Calculated properties

HSE06 ΔSCF on r²SCAN geometries gives a Ga atom (neighbours O at 1.85, 1.88, 1.89, 1.93 and 2.26 Å; nearest metal Ga at 3.08 Å; 3.48 Å from the defect) at interstitial H (charge +1; as a hydroxyl; nearest metals Ga at 2.3 Å, Ga at 2.4 Å, Zn at 2.4 Å, Ga at 2.7 Å and Ga at 2.8 Å) in amorphous gallium-zinc oxide (5:1 Ga:Zn) (remark: not checked against measurements; a learned potential made the glass; without the cell's charged background, about 0.2 eV higher per unit of positive charge) a Ga 2p chemical shift in binding energy, referenced to the average of all Ga sites in the defect-free film of -0.09 eV.
r²SCAN+rVV10 gives WF6 adsorbed on fluorinated β-Ga2O3(010), with 2.9 terminal F and 8.7 bridging F per nm² (coverage 0.73 per nm², intact) (remark: the surface is metastable, as it has a lower form) a surface distortion energy of 0.83 eV, an E_def(adsorbate) of 1.79 eV, an interaction energy (E_int) of the distorted fragments, adsorbate and surface of -3.72 eV and a nonlocal dispersion contribution to the adsorption energy of -0.39 eV.
HSE06 (partly with r²SCAN force constants) + T-matrix and Boltzmann transport gives phosphorus replacing indium in GaInO4Zn [R3m, rhombohedral] (modeled as ordered, 1 x 10^20 defects per cm^3 of charge +2, ignoring phonon scattering by free carriers, mean over all directions) (remark: the same calculation in r2SCAN missed its lab check on dopants that give free carriers; the defect's scattering is probably a little low; the real, disordered material conducts heat much less well) a LTC at 300 K with the defect modelled solely by changes in interatomic force constants of 20.5 W m-1 K-1.
PBEsol ΔSCF on r²SCAN geometries gives an oxygen interstitial in m-O2Zr (charge +2, atom: O with 2 O at 1.47 to 1.49 Å and 2 Zr at 2.29 to 2.60 Å, part of the defect) (remark: such values missed their lab check; less sure, as charge may have moved towards the hole) a ΔE_B(O 1s) relative to the perfect-crystal O site average of 5.36 eV.